{"formula": "MnCrO3", "sg": "P-1, triclinic", "case": "300 K", "xc": "r²SCAN+U", "phononic part of the thermal conductivity for heat flow along the crystallographic a axis [W/(m K)]": 24, "lattice thermal conductivity along the b axis [W/(m K)]": 24, "lattice thermal conductivity κ_l in the c direction [W/(m K)]": 28}
{"formula": "FeAsS", "sg": "P21/c, monoclinic", "case": "300 K", "xc": "r2SCAN meta-GGA", "cubic force at classical thermal amplitudes (% of harmonic)": 11, "percent of heat-carrying phonon scattering due to four-phonon processes": 2, "coherence contribution to lattice thermal conductivity in percent": 0.00}
{"formula": "AgPdF3", "sg": "P21/m, monoclinic", "xc": "r2SCAN meta-GGA", "ν of the strongest IR band [cm^-1]": 513, "IR intensity of the most intense mode [km/mol]": 492, "total infrared absorption intensity [km/mol]": 859, "highest infrared-active longitudinal optical mode frequency [cm^-1]": 579}
{"formula": "SrCa5Sb4", "sg": "C2/m, monoclinic", "xc": "r²SCAN+rVV10", "remark": "has imaginary modes", "softest phonon mode frequency (negative if unstable) [cm^-1]": -41, "max. phonon frequency [cm^-1]": 233, "frequency of the uppermost LO branch as q → 0 [cm^-1]": 233}